First-principles data

HSE06 on r2SCAN+rVV10 geometries predicts that tetragonal (P42/nmc) HfO2 with Ce on 12.5% of the cation sites (clamped to the polar phase's (111) plane at +2% biaxial strain, in its own lowest orientation, one quasi-random Hf28Ce4O64 cell) (remark: not checked against measurements; the tetragonal cell is distorted, and is tetragonal only on average) has a highest occupied level relative to that of the polar Pca2_1 film, aligned at the anions of -0.07 eV and a conduction-band-minimum shift from the polar Pca21 film's value, anion-aligned of -0.02 eV. r2SCAN+rVV10 predicts that a shorted capacitor of polar (Pca21) Hf0.5Zr0.5O2 (001) on Ti-ended TiN(111) and under Au(111) (8 cation planes thick, ordered alloy, rock-salt TiN and fcc Au strained to fit the film, abrupt single-domain model, polarization counted from cubic fluorite, polarized away from the top interface, planes counted from the interface that the polarization points away from) (remark: not checked against measurements; the film became distorted at an interface) has an electronic density of states D(EF) in cation layer 7 of 0.034 per eV per cation and an electronic density of states D(EF) in cation layer 8 of 0.30 per eV per cation. r2SCAN+rVV10 gives polar orthorhombic (Pca21) HfO2 with Ti on 6.25% of the cation sites ((001) film at +1% biaxial strain, one quasi-random Hf30Ti2O64 cell, uniform polarization reversal with the polar and spacer layers swapping roles) (remark: not checked against measurements) an energy of the switched state relative to the initial state, with the dopant sites unchanged of 0.0 meV per formula unit and a half the switched polarization along c of 49.1 μC cm⁻². LAK on r2SCAN geometries gives an O atom (of a hydroxyl; neighbours Ga at 1.88 Å (which has 5 O), Ga at 1.88 Å (4 O); H at 0.971 Å; 0.97 Å from the defect) at interstitial H (charge +1; as a hydroxyl; nearest metals Ga at 2.4 Å, Ga at 2.5 Å, Ga at 2.7 Å, Ga at 2.7 Å and In at 3.5 Å) in amorphous In-Ga-O with In:Ga = 1:5 (remark: such values missed their lab check; a learned potential made the glass; includes a lasting rearrangement of the glass) a ¹⁷O C_Q of 7.00 MHz and an asymmetry ηQ of the quadrupole coupling tensor of 0.83. r2SCAN+rVV10 predicts that the reaction Sb(CH3)3(g) → Sb(CH3)2* + CH3* (dissociative adsorption; Sb(CH3)2 goes to the P atom and CH3 to the In atom) at two top atoms that face each other across a trough (bare In and bare P) on pristine InP(110) (1.47 nm² surface cell) (remark: its k-points omit Γ, so the gap may be too wide) has an E_HOMO (slab, vs. vacuum, before reaction) of -5.61 eV and a vacuum-aligned lowest empty level of the slab before the surface reaction of -3.66 eV. r2SCAN meta-GGA predicts that Si-doped GaP (F-43m, 6.25% of Ga sites substituted, 1.5×10²¹ cm⁻³) (periodic dopants in the neutral charge state, lattice vectors of the r2SCAN-relaxed undoped host, spin-orbit effects omitted) (remark: not checked against measurements) has a Fermi-surface band velocity as a fraction of the undoped band's, corrected for folding by the dopant superlattice of 0.99, a spectral weight of the unfolded band at the Fermi surface of 90 %, a contribution of silicon orbitals to the band on the Fermi surface (FS) of 6.4 % and a wavefunction weight of the undoped band on the replaced atom at kF of 3.8 %. HSE06 on r2SCAN geometries gives an In atom (bonded to 5 O; 3.28 Å from the defect) at an O vacancy (charge +2; the missing O was bonded to 2 In and 1 Ga; nearest metals Ga at 1.3 Å, In at 2.4 Å, In at 2.5 Å, Zn at 2.9 Å and In at 3.3 Å) in a-In–Ga–Zn–O with cation ratio In:Ga:Zn = 10:1:1 (remark: such values missed their lab check, which had only other elements; a learned potential made the glass; includes a lasting rearrangement of the glass) a ¹¹⁵In NMR quadrupolar coupling parameter C_Q of 257 MHz. r2SCAN with HSE06 band edges gives a P dopant on an Al site (P_Al) in ordered AlSb0.125As0.875 (No. 216) (ordered alloy, 16e site, 3 As + 1 Sb neighbours at a mean 2.49 Å) (remark: such peaks were too low in GaN) a luminescence band maximum for radiative capture of an electron by the defect with charge +2 of 0.77 eV. r2SCAN+rVV10 predicts that a wurtzite GaN (0001) slab model (space group P63mc, 7 cation layers, no substrate) (2×2 supercell, 3 × (OH⁻ on the +P face, H⁺ on the −P face), 1 In_Ga per 35 Å² cell in the middle layers) (remark: not checked against measurements; sensitive to the arrangement of H; its sign can depend on which middle layer the dopants took) has a vacuum-level step change ΔΔE_vac (doped minus undoped, positive minus negative side of the polarisation) of -0.11 eV. r2SCAN+rVV10 gives one N2 molecule in amorphous SiOₓ with x = 1.75 (modelled as Si40O70) (at one cell's bottleneck, in a ring of 7 Si and 6 O atoms, centred 2.13 Å from the nearest atom of the undisturbed glass, closest contact N to O 2.56 Å) (remark: the glass is a bond-switching model) a length of the activated jump of 6.2 Å, a Δr_max of the glass atoms (initial to final state of the jump) of 0.1 Å, a migration energy Em for that individual jump from its shallower side, computed with coarser settings of 1.37 eV and an activation energy for that single hop out of the deeper well (coarser computational settings) of 1.52 eV. r2SCAN meta-GGA predicts that an In dangling bond (backed by two As and two O) with added H near the interface of Al2O3 on In-terminated InAs(001) (1.0 Å into the InAs from interface 1, the upper cation-terminated (001) face of InAs against Al2O3) (remark: one site in one model; this method missed its lab check) has an equilibrium In-H bond length, charge state 0 of 1.806 Å, a harmonic In-H stretch wavenumber, charge state 0 of 1566 1/cm, an anharmonic ν(In-H), q = 0 of 1530 1/cm, a harmonic ν(In-D) at q = 0 of 1112 1/cm and an anharmonic stretch wavenumber of the In-D bond, charge 0 of 1094 1/cm. binary-encounter-Bethe (BEB) theory on G0W0 levels//ωB97X-D3(BJ) gives gaseous CClBr (name: bromochloromethylene) (remark: not checked against measurements) a total cross section for ionization by electron impact at 70 eV of 9.42 Å², a total cross section for ionization by electron impact at 100 eV of 8.96 Å², a total cross section for ionization by electron impact at 200 eV of 6.85 Å², a total cross section for ionization by electron impact at 500 eV of 3.90 Å² and a total cross section for ionization by electron impact at 1000 eV of 2.33 Å².